Calculated properties

Q: What does r2SCAN give for Zn4B6O12Te [I-43m]?
A: The nearest-neighbour B–O distance is 1.48 Å, the nearest-neighbour Zn–O distance is 1.96 Å and the nearest-neighbour Zn–Te distance is 2.51 Å.

Task: estimate the r2SCAN result for SrPdTeO6 [P312].
Answer: nearest-neighbour Te–O distance 1.94 Å, nearest-neighbour Pd–O distance 2.00 Å and nearest-neighbour Sr–O distance 2.52 Å

Q: What does r²SCAN+rVV10 give for BaAg2GeSe3S [P1]?
A: The nearest-neighbour Ge–S distance is 2.22 Å, the nearest-neighbour Ge–Se distance is 2.36 Å, the nearest-neighbour Ag–S distance is 2.50 Å, the nearest-neighbour Ag–Se distance is 2.57 Å and the nearest-neighbour Ba–Se distance is 3.33 Å.

Task: estimate the r2SCAN result for cesium platinum hydride (Cs3PtH5) [P4/mbm].
Answer: nearest-neighbour Pt–H distance 1.65 Å and nearest-neighbour Cs–H distance 2.98 Å

Task: estimate the r2SCAN result for CsNa2BO3 [Pmmn].
Answer: nearest-neighbour B–O distance 1.38 Å, nearest-neighbour Na–O distance 2.35 Å and nearest-neighbour Cs–O distance 2.95 Å

Q: What does r²SCAN+rVV10 give for scandium indium selenide (ScInSe2) [R-3m]?
A: The nearest-neighbour Sc–Se distance is 2.72 Å and the nearest-neighbour In–Se distance is 3.20 Å.

Q: What does r2SCAN give for copper tantalum vanadium sulfide (Cu6TaVS8) [P-4m2]?
A: The nearest-neighbour V–S distance is 2.20 Å, the nearest-neighbour Cu–S distance is 2.29 Å and the nearest-neighbour Ta–S distance is 2.31 Å.

Task: estimate the r²SCAN+rVV10 result for AgCuGa2Te2Se2 [C2].
Answer: nearest-neighbour Ga–Se distance 2.44 Å, nearest-neighbour Cu–Se distance 2.45 Å, nearest-neighbour Cu–Te distance 2.56 Å and nearest-neighbour Ag–Se distance 2.62 Å

Task: estimate the r2SCAN result for calcium silver arsenide (CaAgAs) [P-62m].
Answer: nearest-neighbour Ag–As distance 2.75 Å and nearest-neighbour Ca–As distance 2.98 Å

Task: estimate the r2SCAN result for antiperovskite Mg3AsN.
Answer: nearest-neighbour Mg–N distance 2.10 Å and nearest-neighbour Mg–As distance 2.97 Å

Task: estimate the r²SCAN+U result for Mn(BF4)2 [Pnma].
Answer: nearest-neighbour B–F distance 1.36 Å and nearest-neighbour Mn–F distance 2.13 Å

Q: What does r2SCAN give for tantalum hydride (TaH) [Cccm]?
A: The nearest-neighbour Ta–H distance is 1.92 Å.

Task: estimate the r2SCAN result for Mg3CdO4 [Pmn21].
Answer: nearest-neighbour Mg–O distance 1.96 Å and nearest-neighbour Cd–O distance 2.18 Å

Q: What does r²SCAN+rVV10 give for corderoite (Hg3S2Cl2)?
A: The nearest-neighbour Hg–S distance is 2.42 Å and the nearest-neighbour Hg–Cl distance is 2.87 Å.

Task: estimate the r²SCAN+U result for lanthanum nickel cobalt oxide (La2NiCoO6) [R-3].
Answer: nearest-neighbour Co–O distance 1.90 Å, nearest-neighbour Ni–O distance 2.01 Å and nearest-neighbour La–O distance 2.43 Å

Q: What does r2SCAN give for CoTi2Se4 [C2/m]?
A: The nearest-neighbour Co–Se distance is 2.52 Å and the nearest-neighbour Ti–Se distance is 2.53 Å.

Q: What does r2SCAN give for calcium niobium oxide (CaNb3O8) [Cm]?
A: The nearest-neighbour Nb–O distance is 1.76 Å and the nearest-neighbour Ca–O distance is 2.18 Å.

Task: estimate the r²SCAN+U result for BaLuCuFeO5 [P4mm].
Answer: nearest-neighbour Fe–O distance 1.85 Å, nearest-neighbour Cu–O distance 1.92 Å, nearest-neighbour Lu–O distance 2.33 Å and nearest-neighbour Ba–O distance 2.75 Å

Task: estimate the r2SCAN result for bismuth iridium oxide (Bi2IrO6) [Pc].
Answer: nearest-neighbour Ir–O distance 1.89 Å and nearest-neighbour Bi–O distance 2.20 Å

Q: What does r²SCAN+rVV10 give for potassium copper chloride (K2CuCl3) [Pnma]?
A: The nearest-neighbour Cu–Cl distance is 2.32 Å and the nearest-neighbour K–Cl distance is 3.09 Å.

Task: estimate the r2SCAN result for strontium calcium platinum oxide (Sr2CaPtO6) [P2_1/c].
Answer: nearest-neighbour Pt–O distance 1.95 Å, nearest-neighbour Ca–O distance 2.25 Å and nearest-neighbour Sr–O distance 2.53 Å

Q: What does r2SCAN give for BaAlSiH [P3m1]?
A: The nearest-neighbour Al–H distance is 1.73 Å, the nearest-neighbour Al–Si distance is 2.53 Å and the nearest-neighbour Ba–H distance is 2.59 Å.

Task: estimate the r2SCAN result for lanthanum aluminum chromium sulfide (La3AlCrS7) [P2_1].
Answer: nearest-neighbour Al–S distance 2.21 Å, nearest-neighbour Cr–S distance 2.46 Å and nearest-neighbour La–S distance 2.87 Å

Q: What does r2SCAN give for NH4MnAs3S6 [R3]?
A: The nearest-neighbour N–H distance is 1.02 Å, the nearest-neighbour As–S distance is 2.18 Å and the nearest-neighbour Mn–S distance is 2.51 Å.

Task: estimate the r2SCAN result for α-NiS.
Answer: nearest-neighbour Ni–S distance 2.41 Å

Q: What does r2SCAN give for lithium cobalt sulfide (LiCo5S8) [F-43m]?
A: The nearest-neighbour Co–S distance is 2.22 Å and the nearest-neighbour Li–S distance is 2.31 Å.

Task: estimate the r2SCAN result for strontium thulium tantalum oxide (Sr2TmTaO6) [P2_1/c].
Answer: nearest-neighbour Ta–O distance 1.99 Å, nearest-neighbour Tm–O distance 2.20 Å and nearest-neighbour Sr–O distance 2.52 Å

Q: What does r2SCAN give for ordered Ba0.75Sr0.25O [Pm-3m]?
A: The nearest-neighbour Ba–O distance is 2.73 Å and the nearest-neighbour Sr–O distance is 2.73 Å.

Task: estimate the r²SCAN+rVV10 result for ordered Hg0.25Cd0.75S [P-43m].
Answer: nearest-neighbour Cd–S distance 2.53 Å and nearest-neighbour Hg–S distance 2.56 Å

Task: estimate the r2SCAN result for KSn(SO4)F [P-1].
Answer: nearest-neighbour S–O distance 1.46 Å, nearest-neighbour Sn–F distance 2.06 Å and nearest-neighbour K–O distance 2.69 Å

Q: What does r2SCAN give for sodium calcium ruthenium oxide (NaCa3RuO6) [R-3c]?
A: The nearest-neighbour Ru–O distance is 1.96 Å, the nearest-neighbour Na–O distance is 2.32 Å and the nearest-neighbour Ca–O distance is 2.38 Å.

Task: estimate the r²SCAN+U result for BaMn2F6 [P-31m].
Answer: nearest-neighbour Mn–F distance 2.12 Å and nearest-neighbour Ba–F distance 2.62 Å